With r2SCAN meta-GGA, we obtain for Os1 Ta2 W1 (space group Fm-3m) a D_calc of 18.76 g/cc, a formation energy ΔE_cp relative to the most competing phases of -38 meV per atom, a cohesive energy of 8.31 eV per atom and a total density of states (TDOS) at E_F of 0.23 per eV per atom.
With r²SCAN+rVV10, we obtain for Cd1 Cl3 Rb1 (space group Pnma) a D_calc of 3.80 g/cc, a formation energy ΔE_cp relative to the most competing phases of -26 meV per atom and a cohesive energy of 3.05 eV per atom.
Calculations on La1 Sr1 Tl1 Zn1 (space group P4/nmm) with r2SCAN meta-GGA yield a D_calc of 6.75 g/cc, a formation energy ΔE_cp relative to the most competing phases of 43 meV per atom, a cohesive energy of 2.72 eV per atom and a total density of states (TDOS) at E_F of 0.40 per eV per atom.
Calculations on Ga1 Nb2 Ti1 (space group P4_2/mmc) with r2SCAN meta-GGA yield a D_calc of 7.47 g/cc, a formation energy ΔE_cp relative to the most competing phases of 86 meV per atom, a cohesive energy of 5.35 eV per atom and a total density of states (TDOS) at E_F of 1.14 per eV per atom.
With optB86b-vdW, we obtain for Bi1 F3 H8 N2 Pb1 Te2 (space group R3m) a D_calc of 4.77 g/cc and a formation energy ΔE_cp relative to the most competing phases of 41 meV per atom.
Calculations on As1 Sc4 Se3 (space group I4/mmm) with r2SCAN meta-GGA yield a D_calc of 5.00 g/cc, a formation energy ΔE_cp relative to the most competing phases of 11 meV per atom, a cohesive energy of 5.11 eV per atom and a total density of states (TDOS) at E_F of 0.45 per eV per atom.
With rev-vdW-DF2, we obtain for Ge3As2P (space group C2/m) a D_calc of 4.83 g/cc and a formation energy ΔE_cp relative to the most competing phases of 4 meV per atom.
With r2SCAN meta-GGA, we obtain for Co1 H1 Ni2 Ti1 (space group P4/mmm) a D_calc of 7.94 g/cc, a cohesive energy of 4.47 eV per atom and a total density of states (TDOS) at E_F of 0.094 per eV per atom.
With r²SCAN+rVV10, we obtain for Ba2SnSbO6 (space group Fm-3m) a D_calc of 6.97 g/cc, a formation energy ΔE_cp relative to the most competing phases of 42 meV per atom, a cohesive energy of 5.18 eV per atom and a total density of states (TDOS) at E_F of 0.08 per eV per atom.
With DFT (PBEsol), we obtain for MnCoP8 (space group C2/c) a D_calc of 4.19 g/cc, a formation energy ΔE_cp relative to the most competing phases of 43 meV per atom and a total density of states (TDOS) at E_F of 0.03 per eV per atom.
Calculations on MgCuSn (space group F-43m) with r²SCAN+rVV10 yield a D_calc of 5.89 g/cc, a formation energy ΔE_cp relative to the most competing phases of -33 meV per atom, a cohesive energy of 3.31 eV per atom and a total density of states (TDOS) at E_F of 0.32 per eV per atom.
Calculations on RuSi (space group F-43m) with r²SCAN+rVV10 yield a D_calc of 5.87 g/cc, a formation energy ΔE_cp relative to the most competing phases of 987 meV per atom and a cohesive energy of 5.44 eV per atom. Experimentally, RuSi (FeSi type, P213) has a density of 8.25 g/cm³.
With r2SCAN meta-GGA, we obtain for O3 Sc4 (space group I4/mmm) (without spin polarization) a D_calc of 4.22 g/cc and a total density of states (TDOS) at E_F of 0.634 per eV per atom.
With r²SCAN+rVV10, we obtain for Ga2SnTe4 (space group I422) a D_calc of 5.90 g/cc, a formation energy ΔE_cp relative to the most competing phases of 60 meV per atom and a cohesive energy of 3.07 eV per atom.
Calculations on Be2 N2 Zn1 (space group Cmc2_1) with r2SCAN meta-GGA yield a D_calc of 3.12 g/cc, a formation energy ΔE_cp relative to the most competing phases of 121 meV per atom and a cohesive energy of 4.43 eV per atom.
With r2SCAN meta-GGA, we obtain for Co1 Mn3 (space group Immm) a D_calc of 7.18 g/cc, a formation energy ΔE_cp relative to the most competing phases of 46 meV per atom, a cohesive energy of 3.73 eV per atom and a total density of states (TDOS) at E_F of 0.49 per eV per atom.